Computed values

[HSE06 ΔSCF on r2SCAN geometries] low-density a-InGaZnO4 model with ρ = 5.24 g·cm⁻³, O atom (neighbours Zn at 1.83 Å (which has 4 O), Zn at 1.95 Å (4 O), In at 2.13 Å (5 O); 2.4 Å from the defect) at interstitial H (charge -1; as H on metal; nearest metals In at 1.8 Å, In at 1.9 Å, Zn at 2.8 Å, Zn at 3.0 Å and Zn at 3.3 Å) (remark: not checked against measurements; a learned potential made the glass; usually not the lowest form at this charge; includes a lasting rearrangement of the glass; without the cell's charged background, about 0.2 eV higher per unit of positive charge): O 1s BE shift vs. mean O BE of the defect-free film = -1.18 eV